* fcc Al Σ9 (221)/[1-10] symmetric tilt GB with Ga substituted for Al, 0.48 nm² of boundary per Ga atom, tensile test along the boundary normal at T = 0 K, in-plane lattice constants held fixed, 80-site bicrystal, shortest in-plane dimension 5.6 Å, boundary separation 14 Å: r2SCAN meta-GGA (remark: not checked against measurements; the boundary with Ga gave way in part first, so it may depend much on the loading steps; too small to tell from the scatter between runs) change in the ideal tensile strength from the clean boundary's -3.2 %
* Ni solute occupying a host-atom site in the Σ5 (210)/[001] symmetric tilt GB of fcc Cu, 0.14 nm² of boundary per Ni atom, tensile test along the boundary normal at T = 0 K, in-plane lattice constants held fixed, 30-site bicrystal, shortest in-plane dimension 3.6 Å, boundary separation 12 Å: RPBE (remark: not checked against measurements; the boundary hardly binds this guest, so it's unlikely to reach this coverage; too small to tell from the scatter between runs) change in the ideal tensile strength from the clean boundary's -2.8 %